Crystal  Case  Theory  Remark  Result
ionizing electron–BF(NH3) collision in the gas phase that yields the BF cation, a neutral NH3 fragment and 2 free electrons  -  ωB97M-V//ωB97X-D3(BJ)  not checked against measurements  thermochemical threshold energy at 0 K 11.13 eV
gaseous CH3  name: methyl radical  ωB97M-V//ωB97X-D3(BJ)  -  change in the cation's energy on relaxing from the neutral's geometry 0.00 eV